Computed values

HISS gives the nitrogen-on-oxygen substitutional defect in In2O3 (amorphous) (O site, first coordination shell in the undefected structure: 3 In at 2.04, 2.05, 2.10 Å) (remark: a learned potential made the glass; not checked against measurements, and a related check on crystals missed; a single hole may be bound too weakly; one site in one model; may include the glass's own relaxation) an effective correlation energy U of -0.07 eV.